Compound & Space group & System & Method & Remark & Result \\
\hline
Ta$_{2}$AsP & Imm2 & Imm2 chemical order, 33% hetero-pairs & DFT (LDA) & doubtful: it includes the strain energy of another functional's geometry & energy measured from that of the Imm2 ordering with an unlike-pair fraction of 17% -1.198 meV/atom \\
C$_{11}$H$_{17}$NSe$_{3}$ & P1 & - & DFT (LDA) & doubtful & reciprocal of the direction-averaged inverse hole effective mass 5.486 m_0 \\
Sc2AsTe & R-3m & +3% uniaxial strain along [11-20] & hybrid DFT (HSE06) & - & average volume per atom 23.0 Å³/atom \\
YFeB & P4/nmm & - & rMS-RPBEl & - & calculated electronic band gap 0.00 eV \\